Simulation summary

Compound	Symmetry	System	Functional	Remark	Result
CrMn2Co	P4/mmm	neutral chromium-on-cobalt antisite (CrCo), vs. pure elements, 32 atoms/cell	r²SCAN	doubtful	formation energy 2.25 eV
(001) iron diantimonide surface	Pnnm	4.7-Å-thick slab	r²SCAN	-	magnetic moment 0.65 μB/atom